Computed values

Task: estimate the DFT (r2SCAN) result for an O atom (neighbours Ga at 1.84 Å (which has 4 O), In at 2.04 Å (4 O), Zn at 2.05 Å (4 O); 2.81 Å from the defect) at an O vacancy (charge +1; the missing O was bonded to 3 In; nearest metals In at 2.1 Å, In at 2.2 Å, In at 2.3 Å, Zn at 2.9 Å and Ga at 3.4 Å) in amorphous InGaZnO₄ cooled from the melt at 3 K/ps (remark: not checked against measurements; a learned potential made the glass; this form is never the stable one in HSE06).
Answer: A_iso(¹⁷O) -52.4 MHz, ¹⁷O hyperfine principal value (smallest in magnitude) -43.2 MHz, ¹⁷O hyperfine principal value (intermediate in magnitude) -43.6 MHz and largest-magnitude principal value of the ¹⁷O hyperfine tensor -70.2 MHz

Q: What does LAK on r²SCAN geometries give for an O atom (neighbours Ga at 1.92 Å (which has 3 O), Ga at 2.02 Å (5 O), In at 2.19 Å (6 O), In at 2.22 Å (6 O); 2.96 Å from the defect) at an O vacancy (charge +1; the missing O was bonded to 1 In, 1 Ga and 1 Zn; nearest metals Ga at 1.7 Å, Zn at 1.9 Å, In at 2.1 Å, In at 3.2 Å and Ga at 3.3 Å) in amorphous multicomponent oxide with In, Ga and Zn cations in a mole ratio of 4:2:3 (remark: not checked against measurements; a learned potential made the glass; this form is never the stable one in HSE06)?
A: The A_iso(¹⁷O) is -34.0 MHz, the ¹⁷O hyperfine principal value (smallest in magnitude) is -27.0 MHz, the ¹⁷O hyperfine principal value (intermediate in magnitude) is -27.2 MHz and the largest-magnitude principal value of the ¹⁷O hyperfine tensor is -47.9 MHz.

Q: What does DFT (r2SCAN) give for an O atom (neighbours Ga at 1.83 Å (which has 4 O), Ga at 1.84 Å (4 O), Ga at 1.90 Å (3 O); 2.99 Å from the defect) at an O vacancy holding one H (charge 0; as H on metal; the missing O was bonded to 4 Ga; nearest metals Ga at 1.6 Å, Ga at 2.0 Å, Ga at 2.2 Å, Ga at 2.2 Å and Ga at 3.3 Å) in amorphous-phase Ga₂O₃ (remark: not checked against measurements; a learned potential made the glass; it may ionize in a larger cell; this form is never the stable one in HSE06)?
A: The A_iso(¹⁷O) is -105 MHz, the ¹⁷O hyperfine principal value (smallest in magnitude) is -97.0 MHz, the ¹⁷O hyperfine principal value (intermediate in magnitude) is -97.0 MHz and the largest-magnitude principal value of the ¹⁷O hyperfine tensor is -123 MHz.

Q: What does HSE06 on r²SCAN geometries give for an O atom (neighbours Ga at 1.80 Å (which has 3 O), Ga at 1.91 Å (5 O), Zn at 1.95 Å (5 O); 2.93 Å from the defect) at an O vacancy holding one H (charge 0; as H on metal; the missing O was bonded to 3 Ga; nearest metals Ga at 1.9 Å, Ga at 1.9 Å, Ga at 2.0 Å, Ga at 3.6 Å and Zn at 3.7 Å) in a-Ga-Zn-O (cation ratio Ga:Zn = 5:1) (remark: not checked against measurements; a learned potential made the glass; this form is never the stable one in HSE06)?
A: The A_iso(¹⁷O) is -45.7 MHz, the ¹⁷O hyperfine principal value (smallest in magnitude) is -35.2 MHz, the ¹⁷O hyperfine principal value (intermediate in magnitude) is -35.8 MHz and the largest-magnitude principal value of the ¹⁷O hyperfine tensor is -66.1 MHz.

Q: What does DFT (r2SCAN) give for an O atom (neighbours Ga at 1.88 Å (which has 3 O), Zn at 2.04 Å (4 O), Zn at 2.10 Å (4 O), Zn at 2.16 Å (5 O); 3.1 Å from the defect) at an O vacancy (charge +1; the missing O was bonded to 1 Ga and 2 Zn; nearest metals Zn at 1.7 Å, Ga at 1.7 Å, Zn at 2.3 Å, Zn at 2.6 Å and Ga at 3.3 Å) in amorphous In-Ga-Zn oxide (In:Ga:Zn = 1:3:6) (remark: not checked against measurements; a learned potential made the glass; this form is never the stable one in HSE06)?
A: The A_iso(¹⁷O) is -31.0 MHz, the ¹⁷O hyperfine principal value (smallest in magnitude) is -17.8 MHz, the ¹⁷O hyperfine principal value (intermediate in magnitude) is -18.0 MHz and the largest-magnitude principal value of the ¹⁷O hyperfine tensor is -57.1 MHz.

Q: What does HSE06 on r²SCAN geometries give for an O atom (neighbours Ga at 1.87 Å (which has 4 O), Ga at 1.89 Å (3 O), Zn at 1.94 Å (4 O); 3.09 Å from the defect) at an O vacancy (charge +1; the missing O was bonded to 2 Ga and 1 Zn; nearest metals Ga at 1.8 Å, Zn at 2.5 Å, Ga at 2.7 Å, Zn at 3.6 Å and Ga at 3.7 Å) in a-Ga-Zn-O (cation ratio Ga:Zn = 1:1) (remark: not checked against measurements; a learned potential made the glass; this form is never the stable one in HSE06)?
A: The A_iso(¹⁷O) is -74.9 MHz, the ¹⁷O hyperfine principal value (smallest in magnitude) is -65.5 MHz, the ¹⁷O hyperfine principal value (intermediate in magnitude) is -66.1 MHz and the largest-magnitude principal value of the ¹⁷O hyperfine tensor is -93.2 MHz.